| Compound | Case | Theory | Remark | Result |
|---|---|---|---|---|
| the sublimation 1/2 Y2(C5H4Me)4(OiPr)2(s) → YC15H21O(g) | molecular crystal, space group P21/c, 2 formula units per primitive cell | rev-vdW-DF2 | this method missed its lab check on differences between like compounds; this functional's sublimation energies depend on the pseudopotentials | ΔE_sub (static, no vibrations) 198.7 kJ mol⁻¹; sublimation enthalpy at 298 K from the static energy with a −2RT correction 193.8 kJ mol⁻¹ |
| solid Cr(acac)3 | molecular crystal, space group P21/c, 4 formula units per primitive cell | rev-vdW-DF2 | this method missed its lab check on differences between like compounds; this functional's sublimation energies depend on the pseudopotentials | ΔE_sub (static, no vibrations) 142.8 kJ mol⁻¹; Δ_subH at 298 K 137.8 kJ mol⁻¹; negative of the intermolecular contribution to the lattice energy (−U_inter) 151.5 kJ mol⁻¹; energy of the gas-phase optimised molecule relative to the isolated molecule in its crystal conformation -8.7 kJ mol⁻¹ |
| solid Ga(C7H13N2)(Me)2 (C7H13N2 has SMILES CN=C(C)C=C(C)[N-]C) | molecular crystal, space group Pmmn, 2 formula units per primitive cell, hypothetical packing copied from the Al analogue | r²SCAN-D4//rev-vdW-DF2 | the same calculation in rev-vdW-DF2 missed its lab check on differences between like compounds | ΔE_sub (static, no vibrations) 98.0 kJ mol⁻¹; Δ_subH at 298 K 92.8 kJ mol⁻¹; D4 dispersion correction to the static sublimation energy 56.9 kJ mol⁻¹ |
| sublimation 1/2 Cu2(C7H12N3)2(s) → CuC7H12N3(g) (C7H12N3 has SMILES C1CN=C2[N-]CCCN2C1) | crystalline molecular solid, P21/c symmetry, primitive-cell Z = 2 | r²SCAN-D4//rev-vdW-DF2 | the same calculation in rev-vdW-DF2 missed its lab check on differences between like compounds | ΔE_sub (static, no vibrations) 324.9 kJ mol⁻¹; Δ_subH at 298 K 318.5 kJ mol⁻¹ |